crystal & symmetry & system & theory & remark & result \\
\hline
B4 ZnO & - & Co substitutional on Zn ($\mathrm{Co_{Zn}}$) & r2SCAN with HSE06 band edges & such peaks were too low in GaN; this method missed its lab check on levels & luminescence band maximum for radiative capture of a hole by the defect with charge 0 0.85 eV \\
rutile TiO$_{2}$ & P4$_{2}$/mnm, no. 136 & Sb substitutional on Ti ($\mathrm{Sb_{Ti}}$) & r2SCAN with HSE06 band edges + a polaron self-interaction correction & such peaks were too low in GaN; this method missed its lab check on levels & luminescence band maximum for radiative capture of a hole by the defect with charge 0 2.51 eV \\
wurtzite AlN & P63mc & interstitial Au & r2SCAN with HSE06 band edges & a lower state may be missing; a charge may not be stable; such peaks were too low in GaN & luminescence band maximum for radiative capture of a hole by the defect with charge 0 3.05 eV \\
Dy2O3 & Ia-3 & C on Dy's site, on the 24d site with 6 O neighbours at a mean 2.28 Å & r2SCAN with HSE06 band edges & a charge may not be stable; such peaks were too low in GaN; this method missed its lab check on levels & luminescence band maximum for radiative capture of a hole by the defect with charge -2 3.72 eV \\
2H-MoS$_{2}$ & P6$_{3}$/mmc, no. 194 & Y substitutional on Mo ($\mathrm{Y_{Mo}}$) & r2SCAN+rVV10 with HSE06 band edges & the carriers may be the host's own; such peaks were too low in GaN; this method missed its lab check on levels & photoluminescence peak energy for radiative recombination of a conduction-band electron with the defect in charge state 0 1.29 eV \\
hexagonal La$_{2}$O$_{3}$ & - & interstitial N atom ($\mathrm{N_{i}}$) & r2SCAN with HSE06 band edges & a lower state may be missing; such peaks were too low in GaN & photoluminescence peak energy for radiative recombination of a conduction-band electron with the defect in charge state 0 1.61 eV \\
Si$_{2}$ON$_{2}$ & Cmc2$_{1}$, no. 36 & interstitial Pt atom ($\mathrm{Pt_{i}}$) & r2SCAN with HSE06 band edges & a lower state may be missing; such peaks were too low in GaN & photoluminescence peak energy for radiative recombination of a conduction-band electron with the defect in charge state +1 2.56 eV \\
zincblende GaAs & - & Ti substitutional on Ga ($\mathrm{Ti_{Ga}}$) & r2SCAN with HSE06 band edges & such peaks were too low in GaN; this method missed its lab check on levels & photoluminescence peak energy for radiative recombination of a conduction-band electron with the defect in charge state +1 0.68 eV \\